{"formula": "hexagonal Na3Bi", "sg": "P63/mmc", "case": "(10-10) face, 4.7 Å film", "xc": "HSE06", "CBM depth below vacuum [eV]": 2.41}
{"formula": "1T-HfS2", "sg": "P-3m1", "case": "freestanding sheet, 1 layer", "xc": "PBE+D3(BJ)", "conduction-band effective mass [m_e]": 0.41}